Simulation summary

r²SCAN on r²SCAN+rVV10 geometries gives an I atom (bonded to Si; one of 2 alike) of intact adsorbed SiI4 on OH-terminated m-HfO$_2$($\bar{1}$11) (terminal OH: 2.3 nm⁻², bridging OH: 2.3 nm⁻²) (surface coverage 0.76 nm⁻²) (remark: partly dissociated, with a bond stretched by over 18%; at best metastable, as a reacted form is lower) a net Bader charge of the iodine atom in the ground state of -0.41 e, a Bader atomic charge q(I) in the core-hole final state, hole charge counted of 0.12 e, a gain in QTAIM electron population of the adsorbate due to the core hole (exaggerates the charge transfer) of 0.15 and a difference between the highest and lowest initial-state I 3d5/2 shifts of like atoms of 0.12 eV.